amorphous InGaZnO₄ with a low mass density of 4.75 g cm⁻³, Zn atom (bonded to 4 O; 3.71 Å from the defect) at an O vacancy holding one H (charge +1; as H on metal; the missing O was bonded to 2 Ga and 1 Zn; nearest metals Zn at 2.0 Å, Ga at 2.5 Å, Ga at 3.3 Å, In at 3.6 Å and In at 3.7 Å) by DFT (r2SCAN) (remark: such values missed their lab check; a learned potential made the glass; includes a lasting rearrangement of the glass; the sign means little, as η is near 1) -> quadrupole coupling C_Q of ⁶⁷Zn -28.3 MHz, field-gradient asymmetry η 0.92